First-principles data

We ran r2SCAN+D4 on a (001)-oriented surface of Cu<sub>4</sub>Zn<sub>3</sub>As<sub>2</sub> [I4/mmm, no. 139] and found that its work function is 4.6 eV.

We ran DFT-r2SCAN on Mg<sub>3</sub>GeN [Pm-3m, no. 221] and found that its D<sub>calc</sub> is 3.48 g/cm³, its energy above the convex hull of competing phases is 100 meV/atom, its E<sub>coh</sub> is 3.28 eV atom⁻¹ and its DOS(E<sub>F</sub>) is 0.59 per eV per atom.

When MgNi<sub>2</sub>O<sub>4</sub> [I4<sub>1</sub>/amd, no. 141] is calculated with Boltzmann equation in r2SCAN+U, the average frequency-normalised phonon broadening at 300 K at the r2SCAN+U level is 0.9 %.

We ran HSE06+D3 on InSBr [Pmmn] (remark: relaxed again to a c axis 16% shorter than its try's) and found that its maximum phonon frequency ω<sub>max</sub> at Γ (HSE06, no NAC) is 340 cm⁻¹, its HSE06 intensity of the strongest IR band as a share of the total IR intensity is 50 %, its HSE06 integrated intensity of the strongest infrared band is 481 km/mol per formula unit, its summed intensity of all IR-active modes per unit volume with the HSE06 hybrid functional is 12.84 km/mol per Å³ and its wavenumber of the most intense infrared band calculated with HSE06 is 191 cm⁻¹.